Calculated properties

[r²SCAN] BN (F-43m), vacancy of N next to interstitial H, charge 0 (remark: such values missed their lab check): initial-state N 1s BE shift vs. the perfect crystal (avg. of 3 atoms, 2.4 Å from defect center) = -0.30 eV, initial-state N 1s BE shift vs. the perfect crystal (avg. of 6 atoms, 2.5 Å from defect center) = 0.20 eV, initial-state N 1s BE shift vs. the perfect crystal (avg. of 2 atoms, 2.9 Å from defect center) = 0.05 eV
[r²SCAN] wurtzite Ga0.75Sc0.25N with O on 6.25% of the anion sites and compensating vacancies on 2.08% of the cation sites, stress-free, one quasi-random Ga35Sc12N45O3 cell, uniform polarization reversal through the layered hexagonal structure (remark: not checked against measurements): energy barrier to polarisation reversal, ΔEb = 254.8 meV per formula unit, ΔE between final and initial polarization states, E_final − E_initial, with dopants kept on their original sites = 10.7 meV per formula unit
[HSE] interstitial H in a non-crystalline In-Ga-Zn mixed oxide (In:Ga:Zn = 1:3:2 by moles of metal) (remark: a learned potential made the glass; not checked against measurements; the RPA puts such levels lower in energy): std. dev. over samples of the (+1/-1) CTL (lowest-energy site per charge state, hydride sites only at charge -1) = 0.15 eV
[HSE06 on r²SCAN geometries] amorphous InGaZnO4, In atom (bonded to 5 O; 3.68 Å from the defect) at interstitial H (charge +1; as a hydroxyl; nearest metals Zn at 2.5 Å, Zn at 2.5 Å, In at 2.6 Å, In at 2.8 Å and In at 3.1 Å) (remark: such values missed their lab check, which had only other elements; a learned potential made the glass; includes a lasting rearrangement of the glass; the sign means little, as η is near 1): QCC C_Q for In-115 = 230 MHz
[GGA-PBEsol] OH-terminated α-Al2O3(0001) with 15.3 bridging OH nm⁻², band of the bend of OH bonded to two Al (the highest in wavenumber of 3 such; 5 modes per cell) at the reacting site before the step O-H* + MoCl5 → O-MoCl4* + HCl, lateral cell size 1.4 nm² (remark: not checked against measurements): per-cell infrared absorption intensity for light polarized normal to the surface = 54 km/mol
[HSE] a stack of SiO2 on Ge(001), interface 1 (remark: one small model of the interface; this method missed its lab check): ΔEv (Ge VBM − a-SiO2 VBM) = 3.38 eV, conduction-band discontinuity ΔEc, amorphous SiO2 minus Ge = 3.42 eV
[PBEsol at r²SCAN's lattice] monoclinic HfZrO4 (hafnium zirconate) (Pc, #7), H–O defect pair (H_i–O_i), orthorhombic (polar), (001) planes occupied alternately by Hf and Zr, defect charge +1, O site with CN = 3, C1 local symmetry: length of the defect's H-O bond = 0.987 Å, H...O separation between the hydrogen of the defect and the closest acceptor it points towards = 2.087 Å, O–O bond length at the defect = 1.442 Å
[rev-vdW-DF2] SiI2N(C(CH3)(NCH(CH3)2))(CH(CH3)2)(ad) on the (100) face of CoSi ending in a mixed Co–Si layer (remark: some starts fell apart, so it may be short-lived): longest C–N bond in the adsorbed species = 1.55 Å, r(N–Si) within the adsorbate = 1.95 Å, longest Si–I bond in the adsorbed species = 2.79 Å